{"formula": "TaSiC2", "sg": "R3m", "case": "(11-20) facet, 6.4 Å film", "xc": "PBE", "valence band maximum below the vacuum level [eV]": 4.2}
{"formula": "rutile GeO2", "sg": "P4_2/mnm", "case": "(110) facet, 6.3 Å film", "xc": "r2SCAN", "valence band maximum below the vacuum level [eV]": 8.5}
{"formula": "InTe", "sg": "R3m", "case": "2D sheet, 3 layers", "xc": "HSE06@PBE", "remark": "doubtful", "valence band maximum below the vacuum level [eV]": 5.1}
{"formula": "Mg2PCl", "sg": "P-6m2", "case": "(11-20) facet, 6.7 Å film", "xc": "PBEsol", "valence band maximum below the vacuum level [eV]": 4.9}
{"formula": "Al3P2As", "sg": "Imm2", "case": "(100) facet, 7.8 Å film", "xc": "HSE06", "valence band maximum below the vacuum level [eV]": 6.1}
{"formula": "ordered CuIn0.5Al0.5O2", "sg": "C2/m", "case": "(010) facet, 7.6 Å film", "xc": "vdW-DF-C09", "valence band maximum below the vacuum level [eV]": 4.8}
{"formula": "ordered Ga0.75Al0.25P0.75As0.25", "sg": "R3m", "case": "(11-20) facet, 5.8 Å film", "xc": "PBE", "valence band maximum below the vacuum level [eV]": 5.3}
{"formula": "SnSi2Ge3", "sg": "Pmn2_1", "case": "(100) facet, 4.0 Å film, hydrogen-capped", "xc": "PBEsol", "valence band maximum below the vacuum level [eV]": 5.0}
{"formula": "ZrO2", "sg": "P42/nmc", "case": "(100) surface, 7.2 Å film", "xc": "HSE06@PBE", "valence band maximum below the vacuum level [eV]": 7.1}
{"formula": "HfSnO4", "sg": "P2_1/m", "case": "(010) facet, 5.2 Å film", "xc": "PBE", "valence band maximum below the vacuum level [eV]": 6.0}
{"formula": "ordered In0.75Ga0.25As0.5Sb0.5", "sg": "Cm", "case": "(010) facet, 8.8 Å film", "xc": "HSE06", "valence band maximum below the vacuum level [eV]": 5.1}
{"formula": "HfPt2S6", "sg": "P-31m", "case": "2D sheet, 1 layer", "xc": "HSE06@PBE", "valence band maximum below the vacuum level [eV]": 6.8}
{"formula": "CdHgZnTe3", "sg": "Imm2", "case": "(010) surface, 6.9 Å film", "xc": "HSE06@PBE", "valence band maximum below the vacuum level [eV]": 5.5}
{"formula": "ordered Zr0.5Ti0.5O2", "sg": "C2/m", "case": "(100) facet, 15.4 Å film", "xc": "PBEsol", "valence band maximum below the vacuum level [eV]": 5.9}
{"formula": "In3PAs2", "sg": "P3m1", "case": "(11-20) facet, 6.5 Å film", "xc": "LDA", "valence band maximum below the vacuum level [eV]": 5.2}
{"formula": "K4HgP2", "sg": "R-3m", "case": "(11-20) facet, 8.4 Å film", "xc": "PBEsol", "valence band maximum below the vacuum level [eV]": 2.8}
{"formula": "Si", "sg": "C2/m", "case": "(100) facet, 10.4 Å film, hydrogen-capped", "xc": "r2SCAN", "valence band maximum below the vacuum level [eV]": 5.0}
{"formula": "AlGa2P3", "sg": "Cmc21", "case": "(100) surface, 17.5 Å film", "xc": "PBE", "valence band maximum below the vacuum level [eV]": 5.4}
{"formula": "cinnabar-type HgTe", "case": "(10-10) facet, 6.5 Å film", "xc": "HSE06@PBE", "valence band maximum below the vacuum level [eV]": 5.1, "observed": "HgTe (F-43m): ionisation energy = 5.5 eV (photoelectric threshold)"}
{"formula": "α-LiGaO2", "sg": "R-3m", "case": "(11-20) facet, 7.3 Å film", "xc": "HSE06@PBE", "valence band maximum below the vacuum level [eV]": 7.1}
{"formula": "pyrite-type PdSe2", "case": "(100) facet, 6.2 Å film", "xc": "r2SCAN", "valence band maximum below the vacuum level [eV]": 5.3}
{"formula": "brookite TiO2", "sg": "Pbca", "case": "(010) facet, 4.6 Å film", "xc": "r2SCAN", "valence band maximum below the vacuum level [eV]": 8.5, "observed": "TiO2 (anatase, I41/amd): ionisation energy = 7.3 eV (valence band maximum relative to vacuum)"}
{"formula": "gamma-Y2Si2O7", "sg": "P21/c", "case": "(010) surface, 16.2 Å film", "xc": "r2SCAN", "valence band maximum below the vacuum level [eV]": 6.7}
{"formula": "GaN", "case": "(10-10) film, about 11 Å thick, with Al for the outermost Ga", "xc": "vdW-DF-cx", "valence band maximum below the vacuum level [eV]": 5.4}
{"formula": "2H-AlP", "case": "(11-20) facet, 3.9 Å film", "xc": "PBEsol", "valence band maximum below the vacuum level [eV]": 6.0}
{"formula": "BaS", "case": "(110) slab, about 11 Å thick", "xc": "PBE", "valence band maximum below the vacuum level [eV]": 3.7}
{"formula": "MgO", "case": "(110) facet, 6.0 Å film", "xc": "PBEsol", "valence band maximum below the vacuum level [eV]": 4.7, "observed": "MgO (Fm-3m): ionisation energy = 6.7 eV (MIES)"}
{"formula": "ordered AlP0.25As0.5Sb0.25", "case": "(11-20) slab, about 8 Å thick (on the ordered crystal's own axes), with N for the outermost Sb", "xc": "PBE0@PBE", "valence band maximum below the vacuum level [eV]": 6.0}
{"formula": "In6Te3Se2S", "case": "sheet", "xc": "r2SCAN", "remark": "doubtful", "valence band maximum below the vacuum level [eV]": 5.9}
{"formula": "Rh2O3", "sg": "R-3c", "case": "(0001) surface, 7.0 Å film", "xc": "PBE", "valence band maximum below the vacuum level [eV]": 4.9}
{"formula": "Hf3ZrS2Se4Te2", "case": "sheet", "xc": "optB88-vdW", "valence band maximum below the vacuum level [eV]": 5.3}
{"formula": "AlB2N3", "sg": "I-4m2", "case": "(100) facet, 8.1 Å film", "xc": "PBE", "valence band maximum below the vacuum level [eV]": 5.4}